First-principles data

* F substituting for one Ru atom in the outermost plane of stepped Ru(10-15), off-site relaxation of F: BEEF-vdW on rescaled rev-vdW-DF2 geometries (remark: the same calculation in rev-vdW-DF2 missed its lab check on pure metals) energy to replace one ruthenium atom with fluorine, referred to gaseous HF less half a molecule of H2 and to solid ruthenium -0.33 eV, solute segregation energy (zero at the corresponding site 3.9 Å deep, negative where this site is more stable) -4.67 eV
* one nickel atom substituting for silicon in the uppermost plane of the silicon-terminated (112) face of tetragonal MoSi2, off-site relaxation of Ni: RPBE on rescaled rev-vdW-DF2 geometries (remark: the same calculation in rev-vdW-DF2 missed its lab check on pure metals) formation energy of substitutional Ni with respect to elemental solid Si and ferromagnetic bulk Ni 0.67 eV, solute segregation energy (zero at the corresponding site 4.4 Å deep, negative where this site is more stable) -1.04 eV